With r2SCAN+rVV10, we obtain for rutile TiO2 with 1 Sc for Ti and 1 Cl for O in 16 formula units (lowest arrangement found, stress-free, space group Cm) (remark: not checked against measurements; the rutile cell can't hold a distortion that may lower it) a mean titanium–ligand distance of 1.942 angstrom, a minimum bond length around Ti of 1.782 angstrom, an ECN of Ti of 5.5, a maximum displacement d_max of Ti from its ideal site of 0.42 angstrom, a mean scandium–ligand distance of 2.085 angstrom and a minimum bond length around Sc of 2.056 angstrom.